Simulation summary

When CePaO4 in R-3m is calculated with DFT (r2SCAN), the net magnetic moment μ is 0.00 μB/atom.

When Co2PdP in Cmcm is calculated with DFT (r2SCAN), the net magnetic moment μ is 0.56 μB/atom.

When Fe3RhPt4 in Pmma is calculated with DFT (r2SCAN), the net magnetic moment μ is 1.45 μB/atom.

When Cs3InCr2Cl9 in P-3m1 is calculated with r2SCAN+U+rVV10, the net magnetic moment μ is 0.00 μB/atom.